Crystal & Symmetry & System & Method & Remark & Result \\
\hline
fluorinated α-Al$_2$O$_3$(0001) with 10.2×10¹⁴ F/cm² & - & reaction Al* + 3 F* + 3 Hhfac(g) → Al vacancy + Al(hfac)3(g) + 3 HF(g) at a top Al atom (originally bonded to 3 F and 3 O), in a rebuilt form of the surface, 1.37 nm² cell & rev-vdW-DF2//r2SCAN+rVV10 & r2SCAN+rVV10 missed its lab check on which materials etch; the starting site has a lower form; the surface has many rebuilt forms, and lower ones may exist & overall reaction energy per removed atom 2.81 eV \\
4H-SiC & P6$_3$mc & tungsten atom occupying a silicon lattice site (WSi), 4H polytype, charge 0, spin 1, on the quasi-cubic site of Si, about C3v symmetry, nucleus: W with 4 C at 2.02 to 2.07 Å, part of the defect and with the most spin & r2SCAN on HSE06 geometries & transition-metal guests' couplings missed their lab check; the orbital term is left out, and may be large; the isotropic part lacks core polarization; in a test radical the isotropic part was over 25% off the all-electron value & axial part b of the tungsten-183 hyperfine interaction (A∥ = a$_{iso}$ + 2b) 3.69 MHz \\
otherwise clean Ge(001)-2×1 in which one Sn atom replaces the first atom's dimer partner & - & reaction H* + H* → H2(g) (recombinative desorption) at neighbouring atoms of two dimers in one row (Ge-H and Ge-H), 2.56 nm² cell & r2SCAN+rVV10 & - & TS distance between the two H atoms that become bonded 1.07 angstrom; transition-state interatomic distance of the Ge–H bond broken in the reaction, smaller of two values 1.81 angstrom; TS bond length of the longer of the two Ge–H bonds that are cleaved 1.83 angstrom; lower bound on the imaginary frequency of the transition state 1058 cm^-1 \\
the gas-phase dissociative electron attachment e⁻ + CHF2OCH3 → CHF2O + CH3⁻ & - & parent molecule: difluoromethyl methyl ether & CCSD(T)//ωB97X-D3(BJ) & not checked against measurements & thermodynamic threshold energy at 0 K 3.87 eV \\